Simulation summary

Bi$_2$O$_4$Sr (R$\bar{3}$m, #166), two-dimensional (2D) nanosheet, 2 layers thick; rVV10; directionally averaged hole effective mass (harmonic mean) 0.778 m_e
Ag$_3$C$_6$K$_2$Rb (C2/m, #12); mBJ; directionally averaged hole effective mass (harmonic mean) 1.681 m_e
indium(II) telluride (R$\bar{3}$m, #166), two-dimensional (2D) nanosheet, 2 layers thick; rVV10; directionally averaged hole effective mass (harmonic mean) 1.136 m_e
AlAsSeZn (R3m, #160); LAK; directionally averaged hole effective mass (harmonic mean) 0.312 m_e